Computed values

- TlBiBr4 [Cmmm]: DFT (PBEsol) formation energy -0.86 eV/atom
- KGdSn₂O₆ [P4/mmm]: MACE-MPA-0 (machine-learned potential) formation energy -2.19 eV/atom